Calculations on Pd₆InSb (space group P-6m2) with DFT-HSE06 yield a density of states within about 0.4 eV of the Fermi level of 0.299 states/eV per atom. Calculations on a neutral selenium antisite on the tellurium site (SeTe) (site 1 of 3) in Cd₆S₂SeTe₃ (space group P3m1) (36-atom supercell, elemental reference states) with DFT-HSE06 (remark: doubtful: it includes the strain energy of another functional's geometry) yield a formation energy of -0.5 eV.